Calculated properties

## antipolar o-Hf0.5Zr0.5O2 (001) film (Pbca, freestanding, 4 cation layers thick), indices based on a 10.0 × 5.2 × 5.1 Å unit cell, layered Hf/Zr ordering, bare surfaces
LDA on r2SCAN+rVV10 geometries results
remark: not checked against measurements; it may have no barrier to the lower form; only metastable
surface energy per unit area (mean of both faces): 2.0 J m⁻²
energy measured from that of the bulk P21/c monoclinic structure: 844.8 meV per cation
absolute value of the vacuum-level discontinuity across the film: 0.00 eV

## a free-standing (001) film of 5 cation layers cut from tetragonal (P42/nmc) ZrO2, indexed on a 3.6 × 3.6 × 5.2 Å cell, bare
LDA on r2SCAN+rVV10 geometries results
remark: not checked against measurements; it may have no barrier to the lower form; only metastable
surface energy per unit area (mean of both faces): 1.7 J m⁻²
energy measured from that of the bulk P21/c monoclinic structure: 590.0 meV per cation
absolute value of the vacuum-level discontinuity across the film: 0.01 eV